Simulation summary

| crystal | symmetry | case | theory | remark | result | observed |
|---|---|---|---|---|---|---|
| luzonite Ga0.75Al0.25As | - | F-for-As substitution, an ordered alloy | DD-RSH-CAM | - | transition level above valence band (+2/0) 0.67 eV; transition level below conduction band (+2/0) 1.22 eV; transition level above valence band (0/-2) 1.49 eV; transition level below conduction band (0/-2) 0.40 eV | - |
| ZnO | - | Fe-for-Zn substitution, net spin 5 μB at charge +1 and 4 μB at charge 0 | hybrid DFT (HSE06) | - | transition level above valence band (+1/0) 2.50 eV; transition level below conduction band (+1/0) 0.04 eV | ZnO (P63mc): defect level below the conduction band 0.2 eV (for Fe, donor, Fe on Zn site, E2 level, apparent energy lowered by electric field, DLTS) |
| 2H-MoTe2 | - | La-for-Mo substitution | G₀W₀@r2SCAN + r2SCAN+rVV10 relaxation energies | less sure for a partly filled d or f shell; a charge may not be stable; not converged with the cell's size; not checked against measurements | transition level above valence band (-2/-3) 0.95 eV | - |
| alpha-quartz SiO2 | - | complex formed by a F-for-O substitution and a C-for-Si substitution, net spin 0 μB at charge +1 and 1 μB at charge 0, in a metastable form at charge +1 | HISS | it has rearranged away from the named sites; this method missed its lab check | transition level above valence band (+1/0) 5.63 eV; transition level below conduction band (+1/0) 3.34 eV | - |
| Si | - | complex formed by substitutional Te and substitutional Se, net spin 1 μB at charge +1 and 0 μB at charge 0 | DFT (r2SCAN) | depends on the cell's size; this method missed its lab check | transition level above valence band (+1/0) 0.70 eV; transition level below conduction band (+1/0) 0.07 eV | - |
| 2H-WSe2 | - | missing W atom, net spin 2 μB at charge 0 and 3 μB at charge -1, in a metastable form at charge 0 | hybrid DFT (HSE06) | the spin is unsure | transition level above valence band (0/-1) 0.41 eV; transition level below conduction band (0/-1) 1.02 eV | - |
| ZnSe | - | missing Zn atom, in its lowest form at each charge | hybrid DFT (HSE06) | not checked against measurements | transition level above valence band (-1/-2) 0.68 eV; pressure coefficient of the transition level's height above the valence band (-1/-2) -11 meV/GPa; pressure coefficient of the transition level's depth below the conduction band (-1/-2) 83 meV/GPa | - |
| sapphire (Al2O3) | - | complex formed by a Zr-for-Al substitution and a Cl-for-O substitution, in its lowest form at each charge | hybrid DFT (HSE06) | the spin is unsure; not checked against measurements | transition level above valence band (+1/0) 6.64 eV; pressure coefficient of the transition level's height above the valence band (+1/0) 13 meV/GPa; pressure coefficient of the transition level's depth below the conduction band (+1/0) 39 meV/GPa | - |
| B-Ta2O5 | C2/c, #15 | B-for-O substitution, on the 8f site with 2 Ta neighbours at a mean 1.92 Å | r2SCAN with HSE06 band edges | a charge may not be stable; the host's gap is unsure; the carriers probably lie mostly on the host's atoms | transition level above valence band (-2/-3) 4.67 eV; transition level below conduction band (-2/-3) 0.07 eV | - |
| monoclinic ZrO2 | P21/c | Tc on Zr's site, net spin 2 μB at charge -3 and 1 μB at charge -4, in a metastable form at charge -4 | DD-r2SCAN | one charge is never the lowest (negative U); the spin is unsure | transition level above valence band (-3/-4) 5.84 eV; transition level below conduction band (-3/-4) 0.17 eV | - |
| interstitial Au in amorphous Si3N4 | - | mean over cells' lowest sites | PBEsol on r2SCAN geometries | not checked against measurements; a learned potential made the glass; charge or spin leaves the guest in some cells; the guest binds to a flaw of the glass in some cells; an electronic state is unsure; this method may prefer other sites; inside a band | transition level above valence band (+3/+2) -0.67 eV | - |
| AlN | - | complex formed by a missing N atom and a S-for-N substitution, in its lowest form at each charge | DFT (r2SCAN) | not checked against measurements | transition level above valence band (+1/0) 3.57 eV; pressure coefficient of the transition level's height above the valence band (+1/0) 7 meV/GPa; pressure coefficient of the transition level's depth below the conduction band (+1/0) 35 meV/GPa | - |
| P_S in free-standing monolayer 2H-MoS2 under 2% biaxial tensile strain | - | - | dielectric-dependent range-separated hybrid r2SCAN | such values missed their lab check | transition level above valence band (+1/0) -0.02 eV; transition level below conduction band (+1/0) 2.26 eV; transition level relative to the vacuum level (+1/0) -6.53 eV; transition level above valence band (0/-1) 0.93 eV; transition level below conduction band (0/-1) 1.30 eV; transition level relative to the vacuum level (0/-1) -5.57 eV | - |
| zinc-blende Si0.5Ge0.5 | F-43m, #216 | complex formed by O at an interstitial site and H at an interstitial site, an ordered alloy, net spin 0 μB at charge +1 and 1 μB at charge 0, in a metastable form at charge 0 | HISS | one charge is never the lowest (negative U); one charge would lose its carrier to a band; depends on the cell's size; this method missed its lab check | transition level above valence band (+1/0) 1.36 eV; transition level below conduction band (+1/0) -0.01 eV | - |
| 4H-SiC | - | complex formed by F at an interstitial site and Si on the C site, in its lowest form at each charge | hybrid DFT (HSE06) | its two charges lie on unlike sites or axes; not checked against measurements | transition level above valence band (+1/-1) 1.56 eV; pressure coefficient of the transition level's height above the valence band (+1/-1) 4 meV/GPa; pressure coefficient of the transition level's depth below the conduction band (+1/-1) -2 meV/GPa | - |
| Si2CN4 | Aea2, #41 | vanadium-for-Si substitution | DD-RSH-CAM | less sure for a partly filled d or f shell; the carriers may be the host's own; a charge may not be stable; this method missed its lab check | transition level above valence band (-1/-2) 5.94 eV; transition level below conduction band (-1/-2) 1.52 eV | - |
| cubic Y2O3 | Ia-3, #206 | complex formed by a Ge-for-Y substitution and a F-for-O substitution, in its lowest form at each charge | DD-r2SCAN | its two charges lie on unlike sites or axes; not checked against measurements | transition level above valence band (+2/0) 4.16 eV; pressure coefficient of the transition level's height above the valence band (+2/0) 45 meV/GPa; pressure coefficient of the transition level's depth below the conduction band (+2/0) -16 meV/GPa | - |
| rutile SnO2 | - | Cr-for-Sn substitution, net spin 2 μB at charge 0 and 3 μB at charge -1 | DD-r2SCAN | - | transition level above valence band (0/-1) 1.82 eV; transition level below conduction band (0/-1) 2.17 eV | - |
| cubic Sc2O3 | Ia-3 | interstitial Ar | hybrid DFT (HSE06) | the carriers may be the host's own; a lower state may be missing; a charge may not be stable; the host's gap may be too narrow; this method missed its lab check | transition level above valence band (-1/-2) 5.54 eV; transition level below conduction band (-1/-2) 0.17 eV | - |
| monoclinic HfO2 | P2_1/c, #14 | complex formed by N at an interstitial site and a Ti-for-Hf substitution, net spin 0 μB at charge +1 and 1 μB at charge 0, in a metastable form at charge +1 | hybrid DFT (HSE06) | one charge is never the lowest (negative U) | transition level above valence band (+1/0) 1.74 eV; transition level below conduction band (+1/0) 3.98 eV | - |
| InAl3P4 | P-43m | interstitial Au, an ordered alloy | r2SCAN with HSE06 band edges | a lower state may be missing; spin-orbit coupling matters here, and is left out; less sure for a partly filled d or f shell; the host's gap may be too narrow | transition level above valence band (+1/0) 1.78 eV; transition level below conduction band (+1/0) 0.62 eV; transition level above valence band (0/-1) 2.16 eV; transition level below conduction band (0/-1) 0.24 eV | - |
| tetragonal SrTiO3 | - | Tc-for-Ti substitution, net spin 0 μB at charge +3 and 1 μB at charge +2 | DFT (r2SCAN) | depends on the cell's size; may include a distortion of the host itself; this method missed its lab check | transition level above valence band (+3/+2) 0.87 eV; transition level below conduction band (+3/+2) 1.44 eV | - |
| ordered AlSb0.125As0.875 | F-43m, #216 | H-for-Sb substitution, an ordered alloy | hybrid DFT (HSE06) | - | transition level above valence band (+2/0) 0.64 eV; transition level below conduction band (+2/0) 1.03 eV | - |
| rhombohedral BaTiO3 | R3m | La on Ti's site | r2SCAN with HSE06 band edges | less sure for a partly filled d or f shell; the host's gap is unsure; this method missed its lab check | transition level above valence band (+1/-1) 0.77 eV; transition level below conduction band (+1/-1) 3.19 eV | - |